Computed values

DFT-LDA predicts that WCo<sub>2</sub> intermetallic [Fd-3m, No. 227] (on the lattice of TaCo2) has a magnetization M of 0.08 μB/atom. BEEF-vdW predicts that WMo<sub>2</sub>Cr intermetallic [F-43m, No. 216] (-0.75% biaxial strain in the (001) plane) (remark: without LO-TO splitting) has a highest-frequency Γ mode without LO–TO splitting of 262 1/cm. BLYP predicts that RbPbSbCl<sub>6</sub> [P312, No. 149] has a direction-averaged optical dielectric constant of 3.183, a mean long-wavelength refractive index of 1.784 and an optical anisotropy Δn (n<sub>e</sub> − n<sub>o</sub>) of -0.195. optB88-vdW gives B1 indium(II) selenide (+2.25% biaxial strain in the (001) plane) a near-Fermi-level density of states (DOS, window half-width ≈ 0.2 eV) of 0.505 states/eV per atom and an average Fermi velocity of 7.843 10⁵ m/s. GGA-PBEsol gives Co<sub>2</sub>PdAl<sub>3</sub> intermetallic [P-3m1, No. 164] a magnetization M of 0.18 μB/atom. r2SCAN meta-GGA gives Ti4WRu3 [P4/mmm] a near-Fermi-level density of states (DOS, window half-width ≈ 0.2 eV) of 0.497 states/eV per atom. r2SCAN meta-GGA predicts that Cs<sub>2</sub>HgGeSe<sub>4</sub> [I-42m, No. 121] (-2.4% uniaxial strain along [110]) has an atomic volume of 33.0 Å³ per atom. MS2 gives hafnium monosilicide (HfSi) [Fm-3m, No. 225] a computed VBM–CBM gap of 0.00 eV.